Relaxed structures from a DFT study of these cases:
- a Ga dangling bond (backed by three N) with added OH near the interface of SiO2 on the polar faces of Al0.25Ga0.75N
- a Ga dangling bond (backed by three N) near the interface of SiO2 on the polar faces of Al0.25Ga0.75N

They can include metastable forms and reference structures, such as a clean host or a free molecule. Learned potentials proposed many of the starting structures, and made any amorphous part.

A periodic cell (Al20Ga59H6N75O74Si33, charge +2), relaxed in r2SCAN:
267
Lattice="11.4786 0 0 -0.4415 11.4701 0 0.8757 -0.6175 24.9292" pbc="T T T"
N 8.427 7.143 0.491
N 2.233 8.814 0.466
N 4.542 11.029 0.606
N 9.329 4.122 0.71
N 3.222 5.683 0.733
N 0.093 6.416 0.713
N 5.352 7.888 0.703
N 6.168 4.854 0.773
N 1.802 0.379 0.877
N 7.146 1.862 0.899
N 0.954 3.354 0.872
N 10.679 9.522 0.861
N 7.699 10.281 0.859
N 10.294 1.099 0.963
N 4.051 2.653 0.984
Ga 10.216 7.672 1.238
Ga 4.022 9.259 1.225
Ga 3.659 0.804 1.331
Ga 11.082 4.666 1.346
Ga 7.956 5.373 1.26
Ga 1.849 6.999 1.273
Ga 7.145 8.469 1.312
Al 0.975 10.029 1.288
Ga 6.71 0.04 1.365
Ga 8.933 2.356 1.424
Ga 2.706 3.937 1.434
Al 4.943 6.133 1.39
Al 9.405 10.812 1.44
Al 0.516 1.613 1.479
Ga 5.828 3.128 1.517
N 10.186 7.663 3.232
N 4.017 9.168 3.241
N 1.011 9.928 3.22
N 6.68 0.027 3.327
N 3.63 0.793 3.318
N 11.082 4.633 3.308
N 7.942 5.392 3.269
N 4.914 6.162 3.3
N 1.883 6.955 3.277
N 7.07 8.425 3.276
N 9.357 10.734 3.325
N 0.54 1.584 3.354
N 8.882 2.346 3.379
N 5.812 3.147 3.441
N 2.715 3.939 3.379
Ga 1.855 0.262 3.902
Ga 10.233 1.06 3.935
Ga 9.3 4.151 3.929
Al 6.221 4.917 3.932
Al 3.169 5.686 3.916
Ga 0.075 6.424 3.88
Ga 8.425 7.164 3.898
Al 5.329 7.93 3.874
Al 2.291 8.701 3.889
Ga 10.693 9.441 3.869
Ga 7.573 10.214 3.917
Ga 4.478 10.956 3.931
Ga 7.113 1.812 3.974
Ga 4.02 2.594 3.957
Ga 0.943 3.377 3.962
N 6.207 4.897 5.847
N 3.126 5.672 5.83
N 5.302 7.953 5.803
N 2.298 8.659 5.829
N 10.673 9.427 5.839
N 1.827 0.248 5.871
N 10.215 1.026 5.887
N 7.082 1.76 5.923
N 3.995 2.57 5.916
N 0.893 3.366 5.912
N 9.333 4.134 5.898
N 0.083 6.373 5.879
N 8.419 7.169 5.875
N 7.525 10.233 5.892
N 4.488 10.924 5.918
Ga 8.874 2.307 6.447
Al 1.831 6.905 6.425
Al 6.658 0.003 6.481
Ga 3.591 0.758 6.493
Ga 0.507 1.542 6.481
Ga 5.779 3.098 6.485
Ga 2.676 3.886 6.488
Al 11.075 4.617 6.454
Ga 7.965 5.382 6.498
Ga 4.886 6.175 6.512
Ga 10.203 7.659 6.462
Ga 7.062 8.434 6.483
Al 4.02 9.171 6.477
Ga 0.954 9.927 6.48
Ga 9.332 10.693 6.455
N 1.836 6.86 8.327
N 6.647 0.004 8.386
N 8.864 2.273 8.386
N 11.054 4.573 8.36
N 4.036 9.123 8.415
N 9.338 10.653 8.421
N 3.544 0.778 8.479
N 0.523 1.48 8.45
N 5.728 3.113 8.459
N 2.689 3.833 8.459
N 7.896 5.344 8.489
N 4.915 6.161 8.534
N 10.165 7.654 8.453
N 7.008 8.394 8.468
N 0.945 9.947 8.485
Ga 0.065 6.364 8.918
Al 1.813 0.237 9.028
Ga 10.186 0.989 8.992
Ga 7.087 1.802 9.013
Al 3.987 2.568 8.972
Ga 0.9 3.299 9.033
Ga 9.281 4.053 8.961
Ga 8.371 7.157 9.036
Ga 2.257 8.606 9.032
Ga 7.543 10.19 9.005
Ga 4.454 10.928 9.017
Al 6.152 4.843 9.079
Ga 3.13 5.613 9.116
Ga 10.658 9.415 9.094
Al 5.304 7.919 9.165
N 11.577 6.345 10.836
N 10.172 0.977 10.918
N 3.949 2.573 10.851
N 9.236 3.991 10.934
N 7.581 10.19 10.922
N 1.803 0.229 10.975
N 7.145 1.803 10.955
N 0.805 3.245 11.024
N 2.227 8.487 10.998
N 4.424 10.9 11.03
N 6.148 4.814 11.05
N 3.086 5.596 11.147
N 8.362 7.123 11.053
N 5.25 7.993 11.176
N 10.682 9.353 11.28
Ga 3.601 0.799 11.365
Ga 10.967 4.605 11.442
Ga 7.947 5.297 11.373
Ga 6.676 0.019 11.533
Al 0.417 1.44 11.531
Ga 10.178 7.461 11.549
Al 8.882 2.232 11.571
Ga 5.723 2.964 11.595
Ga 2.614 3.762 11.628
Al 1.72 6.765 11.622
Ga 1.07 9.898 11.642
Ga 9.305 10.697 11.609
Ga 7.095 8.492 11.733
Al 3.829 9.221 11.705
Ga 4.882 6.136 11.804
O 10.187 5.787 12.894
O 2.645 9.806 13.13
O 11.72 1.04 13.207
O 5.282 2.104 13.153
O 6.984 -0.132 13.284
O 9.295 2.218 13.258
O 2.417 3.507 13.422
O 7.721 8.919 13.427
O 1.167 6.29 13.491
H 1.861 2.742 13.618
O 5.194 6.046 13.614
O 9.557 -0.341 13.839
Si 10.307 1.202 13.99
H 1.951 5.984 14.089
Si 7.564 10.399 14.077
Si 11.138 5.819 14.203
O 3.68 7.934 14.497
O 6.809 3.608 14.616
Si 5.604 2.478 14.687
Si 3.13 9.451 14.691
O 11.169 4.387 14.905
Si 4.363 6.515 14.913
O 4.343 10.47 14.908
O 3.052 5.484 15.052
O 10.611 6.954 15.198
O 10.737 1.77 15.443
O 4.277 3.09 15.351
O 8.206 5.817 15.528
O 6.026 1.226 15.625
O 6.939 10.416 15.568
Si 2.986 3.938 15.737
O 1.613 3.048 15.809
Si 5.924 -0.369 15.883
Si 11.486 3.134 15.942
Si 7.519 4.341 15.875
O 2.041 9.473 15.865
Si 9.286 6.895 16.168
O 5.201 6.682 16.3
O 8.877 8.455 16.393
O 8.604 3.329 16.492
O 11.133 9.815 16.686
O 6.356 4.504 16.99
Si 1.148 9.448 17.235
O 3.166 4.343 17.268
Si 9.655 9.565 17.316
O 10.945 3.391 17.45
O 4.999 10.707 17.363
O 8.783 10.914 17.517
Si 5.854 5.911 17.616
O 9.727 6.336 17.613
Si 9.379 3.193 17.92
O 1.175 7.988 17.975
O 7.204 6.514 18.319
O 1.683 10.582 18.274
O 9.128 1.782 18.638
Si 8.677 0.245 18.847
Si 3.389 4.827 18.761
O 4.742 5.743 18.761
Si 8.676 5.959 18.805
O 9.954 9.044 18.819
Si 5.566 -0.333 18.926
O 8.814 4.343 18.919
O 7.103 0.123 19.083
O 4.663 0.994 19.147
O 2.116 5.725 19.18
Si 1.542 7.219 19.391
O 3.62 3.518 19.654
Si 1.885 -0.257 19.77
O 4.682 9.847 19.833
O 2.209 1.326 19.852
Si 3.707 1.961 20.042
O 2.726 8.082 20.047
O 9.328 -0.435 20.169
O 9.086 6.625 20.196
Si 10.087 9.963 20.166
O 11.415 10.868 20.193
O 11.722 7.032 20.364
Si 3.465 9.31 20.79
O 2.42 10.545 20.873
Si 10.288 7.244 21.088
O 10.076 8.839 21.314
O 4.337 1.978 21.526
O 5.74 -0.235 22.102
O 3.697 8.766 22.317
Si 5.189 1.177 22.621
O 10.103 6.509 22.556
O 5.313 4.191 23.239
O 1.585 7.28 23.205
O 6.139 8.625 23.196
O 11.421 4.271 23.312
O 2.704 4.663 23.349
O 6.385 1.925 23.433
O 10.127 1.903 23.4
O 8.732 4.119 23.404
O 7.355 6.242 23.392
O 1.471 0.862 23.519
O 4.618 6.601 23.55
Ga 5.95 10.364 23.539
O 8.14 -0.575 23.587
O 8.705 8.312 23.559
Si 2.685 8.381 23.555
O 4.051 0.645 23.73
Ga 6.97 3.705 23.748
Ga 1.153 5.557 23.678
Si 8.919 6.725 23.662
O 1.923 9.835 23.681
O 10.275 10.334 23.668
Si 10.151 3.448 23.815
Si 6.1 7.211 23.847
Ga 11.207 0.58 23.905
Si 4.15 5.057 23.852
Si 2.644 -0.078 24.037
Si 8.795 9.834 24.013
H 7.98 1.219 24.801
H 1.857 2.714 24.775
H 11.501 9.002 24.768
H 5.029 2.074 24.899

A periodic cell (Al20Ga59H6N75O74Si33, charge +1, net moment 1 μB), relaxed in r2SCAN:
267
Lattice="11.4786 0 0 -0.4415 11.4701 0 0.8757 -0.6175 24.9292" pbc="T T T"
N 2.292 8.835 0.449
N 8.489 7.175 0.49
N 4.618 11.059 0.583
N 9.399 4.154 0.687
N 6.236 4.892 0.75
N 3.289 5.715 0.724
N 0.155 6.443 0.708
N 5.417 7.93 0.685
N 10.749 9.561 0.845
N 7.78 10.32 0.839
N 1.874 0.411 0.87
N 10.369 1.129 0.931
N 7.219 1.901 0.868
N 1.029 3.391 0.852
N 4.128 2.695 0.957
Ga 8.026 5.405 1.249
Ga 10.287 7.71 1.229
Ga 4.089 9.297 1.212
Ga 6.787 0.08 1.342
Ga 3.74 0.845 1.303
Ga 11.149 4.697 1.339
Ga 1.915 7.03 1.266
Ga 7.214 8.513 1.303
Al 1.047 10.062 1.281
Ga 9.008 2.388 1.401
Ga 2.781 3.973 1.428
Al 5.014 6.173 1.375
Al 9.48 10.851 1.433
Al 0.588 1.653 1.458
Ga 5.906 3.168 1.5
N 8.031 5.451 3.242
N 10.271 7.722 3.214
N 4.102 9.226 3.222
N 1.098 9.982 3.202
N 6.771 0.086 3.298
N 3.723 0.854 3.285
N 0.623 1.644 3.325
N 8.971 2.404 3.349
N 11.167 4.69 3.29
N 5.002 6.22 3.28
N 1.969 7.014 3.26
N 7.155 8.485 3.257
N 9.44 10.793 3.31
N 5.907 3.206 3.416
N 2.803 3.997 3.366
Ga 1.947 0.326 3.869
Ga 10.319 1.122 3.921
Ga 4.118 2.653 3.94
Ga 1.027 3.436 3.944
Ga 9.386 4.211 3.916
Al 6.316 4.979 3.913
Al 3.258 5.75 3.905
Ga 0.161 6.484 3.869
Ga 8.511 7.224 3.887
Al 5.42 7.99 3.862
Al 2.379 8.761 3.88
Ga 10.779 9.502 3.859
Ga 7.657 10.273 3.909
Ga 4.571 11.02 3.91
Ga 7.207 1.87 3.959
N 1.936 0.338 5.822
N 6.323 4.981 5.815
N 3.229 5.757 5.817
N 8.521 7.25 5.848
N 5.411 8.028 5.783
N 2.401 8.739 5.817
N 10.773 9.515 5.814
N 10.314 1.11 5.864
N 7.191 1.836 5.902
N 4.113 2.651 5.89
N 0.99 3.444 5.886
N 9.435 4.216 5.869
N 0.183 6.455 5.853
N 7.619 10.309 5.875
N 4.597 11.008 5.884
Ga 8.979 2.4 6.442
Ga 2.779 3.96 6.445
Al 11.174 4.702 6.44
Al 1.923 6.984 6.418
Ga 9.426 10.778 6.439
Al 6.762 0.086 6.479
Ga 3.697 0.836 6.467
Ga 0.613 1.614 6.453
Ga 5.904 3.191 6.466
Ga 8.078 5.469 6.507
Ga 5.007 6.25 6.494
Ga 10.3 7.747 6.452
Ga 7.172 8.508 6.492
Al 4.138 9.258 6.45
Ga 1.054 10.031 6.454
N 11.169 4.676 8.329
N 1.929 6.956 8.335
N 6.759 0.105 8.384
N 3.669 0.885 8.428
N 0.642 1.566 8.413
N 8.982 2.386 8.372
N 5.881 3.236 8.424
N 2.806 3.914 8.401
N 10.275 7.776 8.408
N 4.175 9.235 8.373
N 1.065 10.093 8.429
N 9.436 10.767 8.388
N 8.036 5.452 8.468
N 5.051 6.247 8.511
N 7.129 8.483 8.466
Ga 10.321 1.103 8.942
Al 4.141 2.667 8.895
Ga 0.111 6.468 8.934
Ga 2.38 8.76 8.919
Ga 7.209 1.907 9.004
Ga 1 3.384 8.983
Ga 9.406 4.169 9.009
Ga 3.27 5.686 9.014
Ga 7.656 10.281 9.008
Ga 4.555 11.048 9.031
Al 1.956 0.368 9.057
Al 6.325 4.957 9.121
Ga 8.513 7.248 9.099
Al 5.418 8.013 9.149
Ga 10.776 9.54 9.071
N 4.146 2.727 10.736
N 10.015 1.057 10.841
N 0.966 3.328 10.924
N 9.423 4.113 10.93
N 0.145 6.49 10.864
N 2.363 8.667 10.859
N 7.682 10.274 10.935
N 2.034 0.369 10.988
N 7.235 1.915 10.958
N 8.535 7.259 11.048
N 4.535 11.028 11.031
N 6.332 4.952 11.095
N 3.195 5.69 11.096
N 10.83 9.579 11.083
Al 1.862 6.945 11.21
N 5.328 8.073 11.151
Ga 2.761 3.843 11.431
Ga 6.794 0.109 11.524
Ga 3.834 1.025 11.544
Ga 11.181 4.685 11.502
Al 8.939 2.425 11.595
Ga 5.852 3.114 11.564
Ga 1.181 10.044 11.561
Ga 9.425 10.777 11.595
Ga 8.173 5.437 11.666
Ga 10.328 7.743 11.742
Ga 7.199 8.533 11.694
Al 3.936 9.34 11.664
Ga 4.999 6.223 11.816
Al 1.062 1.698 11.907
O 2.426 2.433 12.847
O 11.48 0.846 12.969
O 5.159 2.049 13.038
O 2.652 9.751 13.105
O 6.892 -0.072 13.301
O 9.202 2.151 13.285
O 11.45 5.093 13.252
H 10.538 7.845 13.257
O 8.758 5.275 13.368
O 7.455 8.894 13.476
O 5.007 5.998 13.636
H 2.802 2.433 13.759
O 9.008 11.019 13.77
Si 10.181 1.068 13.937
Si 7.424 10.387 14.064
Si 10.143 5.238 14.187
Si 5.277 2.326 14.645
O 3.356 7.737 14.609
Si 3.001 9.305 14.681
O 6.426 3.471 14.787
O 4.341 10.153 14.903
Si 4.17 6.373 14.964
O 3.738 2.78 15.058
O 10.205 3.991 15.211
O 2.981 5.26 15.186
O 10.168 6.544 15.178
O 10.709 1.45 15.41
O 5.617 1.082 15.599
O 6.866 10.48 15.588
O 1.208 3.228 15.695
Si 2.718 3.805 15.84
O 1.881 9.532 15.817
O 7.814 5.6 15.893
Si 5.334 10.966 15.884
Si 11.108 2.937 15.995
Si 7.182 4.096 16.09
O 5.053 6.557 16.345
Si 9.01 6.68 16.287
O 8.675 8.274 16.491
O 8.187 3.001 16.724
O 10.935 9.682 16.652
O 5.987 4.277 17.174
Si 0.976 9.404 17.177
Si 9.487 9.403 17.348
O 3.085 3.83 17.377
O 4.828 10.602 17.361
O 10.665 3.008 17.557
O 8.621 10.753 17.617
Si 5.629 5.772 17.689
O 9.523 6.201 17.746
O 1.076 7.945 17.919
Si 9.107 2.953 18.074
O 1.459 10.55 18.238
O 6.969 6.302 18.482
Si 3.172 4.635 18.767
O 4.44 5.648 18.767
O 9.876 8.906 18.844
Si 5.364 -0.438 18.922
O 8.898 1.585 18.881
O 1.856 5.556 18.936
Si 8.478 5.792 18.92
Si 8.479 0.035 18.957
O 8.63 4.175 19.039
O 6.902 -0.062 19.138
O 4.493 0.917 19.137
Si 1.397 7.073 19.278
Si 1.688 -0.366 19.767
O 3.381 3.443 19.815
O 4.454 9.743 19.802
O 2.098 1.185 19.976
O 2.625 7.815 20.015
Si 3.578 1.866 20.102
Si 9.958 9.835 20.183
O 11.186 10.877 20.16
O 8.935 6.493 20.292
O 11.601 6.874 20.277
O 8.651 10.766 20.264
Si 3.274 9.114 20.728
O 2.139 10.265 20.818
Si 10.214 7.121 21.069
O 10.076 8.716 21.322
O 4.329 1.911 21.525
O 5.789 -0.247 22.074
O 3.647 8.668 22.249
Si 5.248 1.163 22.602
O 10.119 6.457 22.574
O 5.35 4.181 23.236
O 1.556 7.31 23.238
O 6.153 8.635 23.152
O 11.485 4.268 23.285
O 2.753 4.699 23.343
O 6.449 1.934 23.379
O 10.195 1.911 23.384
O 8.783 4.106 23.383
O 7.401 6.252 23.395
O 1.551 0.88 23.497
O 4.68 6.606 23.539
Ga 6.018 10.373 23.513
O 8.204 -0.564 23.563
O 8.74 8.327 23.56
Si 2.697 8.379 23.554
O 10.341 10.348 23.614
O 4.135 0.643 23.742
Ga 7.021 3.717 23.728
Ga 1.19 5.57 23.68
Si 8.959 6.741 23.677
O 1.998 9.86 23.676
Si 10.21 3.457 23.796
Si 4.204 5.072 23.848
Si 6.151 7.235 23.834
Ga 11.284 0.591 23.876
Si 2.716 -0.058 24.037
Si 8.867 9.855 23.993
H 8.056 1.258 24.771
H 1.934 2.763 24.755
H 11.571 9.037 24.753
H 5.098 2.125 24.873

A periodic cell (Al20Ga59H6N75O74Si33, charge +1, net moment 1 μB), relaxed in r2SCAN:
267
Lattice="11.4786 0 0 -0.4415 11.4701 0 0.8757 -0.6175 24.9292" pbc="T T T"
N 2.299 8.83 0.441
N 8.493 7.174 0.488
N 4.626 11.055 0.577
N 9.404 4.15 0.678
N 6.244 4.89 0.742
N 3.301 5.709 0.713
N 0.162 6.437 0.697
N 5.423 7.928 0.676
N 1.037 3.386 0.844
N 10.751 9.553 0.842
N 7.783 10.321 0.834
N 1.879 0.405 0.869
N 10.374 1.125 0.924
N 7.224 1.898 0.861
N 4.135 2.687 0.945
Ga 10.293 7.702 1.228
Ga 4.096 9.292 1.21
Ga 6.793 0.077 1.346
Ga 3.747 0.838 1.303
Ga 11.156 4.691 1.331
Ga 8.036 5.402 1.252
Ga 1.922 7.022 1.261
Ga 7.219 8.512 1.304
Al 1.05 10.053 1.277
Ga 9.014 2.384 1.399
Ga 2.789 3.966 1.421
Al 5.023 6.172 1.374
Al 9.484 10.846 1.429
Al 0.594 1.648 1.454
Ga 5.912 3.164 1.495
N 8.037 5.441 3.24
N 1.98 6.999 3.25
N 10.277 7.709 3.209
N 4.114 9.215 3.216
N 1.107 9.967 3.194
N 6.78 0.077 3.297
N 3.736 0.843 3.277
N 0.631 1.635 3.318
N 8.976 2.395 3.344
N 11.174 4.68 3.279
N 5.014 6.21 3.277
N 7.163 8.477 3.255
N 9.446 10.784 3.303
N 5.915 3.197 3.41
N 2.817 3.986 3.355
Ga 1.958 0.314 3.858
Ga 10.326 1.112 3.917
Ga 4.128 2.641 3.941
Ga 1.039 3.428 3.935
Ga 9.395 4.2 3.914
Al 6.324 4.966 3.921
Al 3.271 5.736 3.904
Ga 0.171 6.472 3.863
Ga 8.517 7.214 3.888
Al 5.431 7.979 3.868
Al 2.392 8.745 3.874
Ga 10.784 9.49 3.852
Ga 7.665 10.264 3.915
Ga 4.581 11.008 3.914
Ga 7.213 1.859 3.964
N 1.953 0.319 5.801
N 6.331 4.96 5.823
N 3.245 5.737 5.812
N 0.195 6.439 5.842
N 8.524 7.234 5.847
N 5.426 8.012 5.789
N 2.421 8.715 5.804
N 10.776 9.499 5.802
N 10.322 1.1 5.853
N 7.196 1.818 5.904
N 4.125 2.632 5.886
N 1.006 3.437 5.869
N 9.444 4.204 5.864
N 7.629 10.297 5.879
N 4.611 10.99 5.882
Ga 0.631 1.605 6.43
Ga 8.985 2.386 6.444
Al 11.185 4.685 6.436
Al 1.939 6.961 6.413
Ga 10.308 7.725 6.44
Ga 1.068 10.007 6.423
Ga 9.436 10.77 6.445
Al 6.77 0.068 6.498
Ga 3.711 0.817 6.469
Ga 5.91 3.169 6.487
Ga 2.794 3.94 6.452
Ga 8.086 5.451 6.515
Ga 5.018 6.234 6.507
Ga 7.185 8.499 6.506
Al 4.153 9.244 6.458
N 11.178 4.652 8.323
N 1.947 6.919 8.324
N 6.77 0.08 8.407
N 3.684 0.856 8.421
N 0.676 1.556 8.358
N 8.985 2.374 8.365
N 5.889 3.204 8.446
N 2.826 3.887 8.404
N 10.28 7.742 8.389
N 4.197 9.22 8.379
N 1.083 10.05 8.375
N 9.454 10.764 8.391
N 8.043 5.433 8.477
N 5.065 6.228 8.523
N 7.149 8.479 8.486
Ga 10.355 1.115 8.946
Al 4.145 2.629 8.926
Ga 0.128 6.442 8.924
Ga 2.397 8.728 8.902
Al 1.957 0.325 9.011
Ga 7.231 1.879 9.038
Ga 1.016 3.356 8.985
Ga 9.419 4.147 9.021
Ga 3.285 5.651 9.037
Ga 10.802 9.505 9.025
Ga 7.683 10.281 9.048
Al 6.331 4.929 9.14
Ga 8.524 7.23 9.109
Ga 4.56 11.035 9.077
Al 5.435 7.998 9.17
N 10.392 1.191 10.831
N 4.139 2.671 10.768
N 2.388 8.616 10.828
N 1.965 0.287 10.903
N 0.958 3.294 10.928
N 9.436 4.079 10.947
N 0.15 6.472 10.851
N 7.295 1.882 10.987
N 10.851 9.523 11.008
N 7.769 10.314 10.991
N 6.334 4.912 11.105
N 3.199 5.63 11.12
N 8.534 7.242 11.06
N 4.517 11.028 11.084
Al 1.877 6.904 11.203
N 5.36 8.065 11.162
Ga 9.59 10.894 11.446
Ga 2.725 3.746 11.453
Ga 11.2 4.664 11.494
Ga 1.185 9.986 11.54
Ga 6.796 0.105 11.606
Ga 3.687 0.993 11.597
Al 9.062 2.32 11.585
Ga 5.866 3.055 11.586
Al 0.683 1.477 11.709
Ga 8.162 5.4 11.671
Ga 10.335 7.736 11.715
Al 3.936 9.311 11.658
Ga 5.006 6.2 11.83
Ga 7.236 8.558 11.75
O 2.326 2.105 12.776
O 11.421 0.39 13.023
O 5.204 2.055 13.069
O 2.568 9.67 13.068
O 11.463 5.113 13.239
H 10.535 7.865 13.236
O 9.325 1.953 13.266
O 6.928 -0.096 13.372
O 8.77 5.254 13.366
O 7.42 8.885 13.537
H 2.511 2.17 13.728
O 5.043 6.038 13.654
Si 10.213 0.858 14.058
Si 10.164 5.232 14.182
Si 7.38 10.35 14.228
O 8.913 10.959 14.331
Si 5.286 2.386 14.658
O 3.529 7.869 14.669
Si 2.943 9.365 14.667
O 6.446 3.527 14.782
O 4.1 10.455 14.847
O 3.761 2.881 15.03
Si 4.238 6.444 14.993
O 10.212 3.974 15.185
O 3.008 5.376 15.219
O 10.179 6.544 15.164
O 10.886 1.461 15.399
O 5.645 1.179 15.664
O 1.242 3.342 15.671
O 6.617 10.351 15.669
Si 2.758 3.893 15.823
O 1.812 9.487 15.802
O 7.832 5.612 15.892
Si 5.172 11.046 15.9
Si 11.165 2.959 15.971
Si 7.201 4.109 16.094
Si 9.018 6.692 16.275
O 5.116 6.574 16.38
O 8.658 8.279 16.452
O 10.909 9.694 16.648
O 8.216 3.01 16.701
O 6.025 4.279 17.202
Si 0.941 9.41 17.176
Si 9.452 9.419 17.309
O 3.113 3.872 17.37
O 4.602 10.659 17.354
O 10.697 3.019 17.532
O 8.586 10.769 17.554
Si 5.66 5.771 17.718
O 9.543 6.23 17.738
O 1.047 7.963 17.936
Si 9.14 2.956 18.044
O 1.426 10.563 18.231
O 6.998 6.302 18.509
O 8.899 1.587 18.846
Si 3.176 4.66 18.767
O 4.464 5.649 18.793
O 9.814 8.915 18.813
Si 5.294 -0.394 18.896
Si 8.436 0.047 18.889
O 1.862 5.585 18.933
Si 8.512 5.792 18.914
O 6.851 -0.043 19.007
O 8.675 4.177 19.017
O 4.47 0.977 19.168
Si 1.399 7.095 19.282
Si 1.636 -0.36 19.759
O 3.329 3.467 19.829
O 4.427 9.807 19.827
O 2.053 1.189 19.982
O 2.64 7.833 20.007
Si 3.521 1.893 20.116
Si 9.895 9.846 20.148
O 11.127 10.886 20.135
O 8.579 10.769 20.208
O 8.964 6.472 20.298
O 11.618 6.911 20.302
Si 3.248 9.144 20.727
O 2.08 10.263 20.816
Si 10.219 7.142 21.072
O 10.024 8.736 21.298
O 4.256 1.917 21.555
O 5.838 -0.206 22.06
O 3.639 8.708 22.251
Si 5.218 1.174 22.591
O 10.137 6.484 22.584
O 6.143 8.64 23.144
O 5.365 4.193 23.213
O 1.573 7.296 23.222
O 11.492 4.263 23.273
O 2.762 4.687 23.338
O 10.199 1.906 23.378
O 6.413 1.965 23.364
O 8.796 4.106 23.365
O 7.407 6.25 23.39
O 1.56 0.879 23.496
O 4.689 6.603 23.522
Ga 6.018 10.378 23.515
O 8.204 -0.559 23.556
O 8.723 8.331 23.561
Si 2.695 8.379 23.55
O 10.341 10.345 23.609
O 4.147 0.588 23.732
Ga 7.038 3.755 23.726
Ga 1.197 5.563 23.67
Si 8.966 6.748 23.678
O 1.968 9.847 23.687
Si 10.219 3.453 23.788
Si 4.208 5.073 23.842
Si 6.156 7.238 23.826
Ga 11.289 0.587 23.871
Si 2.71 -0.075 24.039
Si 8.866 9.858 23.991
H 1.941 2.756 24.748
H 11.573 9.03 24.75
H 8.072 1.25 24.765
H 5.111 2.117 24.862
